{"compound": "a 4-atom In cluster on bare TaC(100)", "system": "lowest heaped or upright form", "method": "r2SCAN+rVV10", "minimum In-In interatomic distance in the cluster [angstrom]": 2.94, "distance to the nearest surface C atom [angstrom]": 2.34, "sum of the Bader charges of the cluster atoms [e]": 0.40, "cluster net spin magnetic moment from Hirshfeld analysis [Bohr magnetons]": 0.0, "cluster/support interaction energy with the isolated cluster kept at its adsorbed geometry (positive for attraction) [eV]": 5.44}
{"compound": "β-phase ZrF4(-111)", "system": "ligand transfer F* + HCOOH → HCOO* + HF, which hands HCOO to a top Zr atom (originally bonded to 6 F), in-plane supercell area: 1.80 nm2", "method": "RPBE//r2SCAN+rVV10", "remark": "r2SCAN+rVV10 missed its lab check on barriers; the barrier may be largely the molecule's release from another site; the product has a lower form; the saddle may be that of another motion", "effective barrier including desorption, defined as the largest rise from any state to a later state [eV]": 1.10}